DFT results

We ran r2SCAN molecular dynamics on the recoil ejection of CuCl from the surface of Cl-modified Cu(100) (7.9 Cl nm⁻² added to the bare surface) (kick along the outward normal to the group CuCl as a whole with ligands that it shared with its neighbours, which has 8 Cu-Cu, 1 Cu-Cl and 3 Cl-Cu bonds to the surface and whose Cu lies 1.66 Å below the highest atom, 1.01 nm² cell at 0 K, one trajectory after a recoil of 6.533 eV) and found that its upward displacement of the CuCl after 15.45 fs is 0.54 Å, its upward displacement of the CuCl after 31.66 fs is 1.05 Å, its upward displacement of the CuCl after 48.14 fs is 1.53 Å, its upward displacement of the CuCl after 68.43 fs is 2.08 Å, its upward displacement of the CuCl after 85.9 fs is 2.53 Å and its upward displacement of the CuCl after 107.22 fs is 3.05 Å.